Ag8F48MoV7 [P-1] | DFT (r2SCAN) | density 4.11 g/cm³ | energy above competing phases 5 meV/atom | cohesive energy 4.15 eV/atom
Cu3Te12Y7 [P1] | r²SCAN+rVV10 | density 5.77 g/cm³ | energy above competing phases 15 meV/atom | cohesive energy 4.65 eV/atom
F6LiNb [R-3] | r²SCAN+rVV10 | density 3.59 g/cm³ | energy above competing phases -81 meV/atom | cohesive energy 5.12 eV/atom
NiPdSi [P-62m] | DFT (r2SCAN) | density 8.60 g/cm³ | energy above competing phases 41 meV/atom | cohesive energy 5.08 eV/atom | states at Fermi level 0.23 per eV per atom
AuBi2 [Pa-3] | r²SCAN+rVV10 | density 12.20 g/cm³ | energy above competing phases 1 meV/atom | cohesive energy 2.94 eV/atom | states at Fermi level 0.48 per eV per atom
ErPr2Si2 [P4/mbm] | DFT (r2SCAN) | density 6.51 g/cm³ | energy above competing phases -19 meV/atom | states at Fermi level 0.75 per eV per atom
In24NbO56V7 [Fmm2] | DFT (r2SCAN) | density 6.41 g/cm³ | energy above competing phases 73 meV/atom | cohesive energy 4.94 eV/atom
Co11Ga24Zn [I4/mmm] | DFT (r2SCAN) | density 7.41 g/cm³ | energy above competing phases 37 meV/atom | cohesive energy 3.54 eV/atom | states at Fermi level 0.48 per eV per atom
Sr4(CN2)N2 [Pnma] | DFT (r2SCAN) | density 4.12 g/cm³ | energy above competing phases -9 meV/atom | cohesive energy 4.61 eV/atom
S2Se3Y4 [C2/m] | DFT (r2SCAN) | density 4.73 g/cm³ | energy above competing phases 33 meV/atom | cohesive energy 5.55 eV/atom | states at Fermi level 0.35 per eV per atom
HgIr2Tb2 [C2/c] | DFT (PBEsol) | density 14.37 g/cm³ | energy above competing phases 63 meV/atom | states at Fermi level 0.33 per eV per atom
Cu16In7VO32 [C2] | DFT (r2SCAN) | density 6.94 g/cm³ | energy above competing phases 48 meV/atom | cohesive energy 4.25 eV/atom
CaF6Pd [R-3] | DFT (r2SCAN) | density 3.80 g/cm³ | energy above competing phases -84 meV/atom | cohesive energy 3.96 eV/atom; vs observed: density = 3.81 g/cm³ (LiSbF6 type, X-ray)
Ge7PdTe16 [I-4] | r²SCAN+rVV10 | density 5.81 g/cm³ | energy above competing phases 85 meV/atom | cohesive energy 3.04 eV/atom | states at Fermi level 0.18 per eV per atom
Ca2Fe7O11 [C2/m] | r²SCAN+rVV10 | density 5.18 g/cm³ | energy above competing phases 22 meV/atom | cohesive energy 5.48 eV/atom | states at Fermi level 0.23 per eV per atom
anatase O2Ti | r²SCAN+rVV10 | density 3.91 g/cm³ | energy above competing phases 7 meV/atom | cohesive energy 6.91 eV/atom; vs observed: density = 3.894 g/cm³ (anatase, 298 K), cohesive energy = 6.5625 eV per atom (anatase, 0 K)